formula & space group & case & functional & result \\
\hline
CoSbO$_{3}$ & P4mm, no. 99 & -0.8% equibiaxial strain in (001) & rev-vdW-DF2 & maximum site-projected spin moment 2.518 μ_B; total energy per atom referenced to zero strain 1.276 meV per atom; avg. in-plane stress (+ = tension) -1.850 GPa \\
In$_{2}$ZnSiO$_{6}$ & R-3, no. 148 & +3% equibiaxial strain in (0001) & DFT-PBEsol & mean atomic volume 11.0 Å³/atom \\